Compound & Space group & Method & Remark & Enthalpy of mixing ΔH$_{mix}$ from the C2/c end members CsInBr$_2$ and RbInBr$_2$ [meV per atom] \\
\hline
monoclinic CsRbIn$_2$Br$_4$ & C2 & optPBE-vdW & doubtful: this method may have relaxed the cell to another structure than the given one & 5.154 \\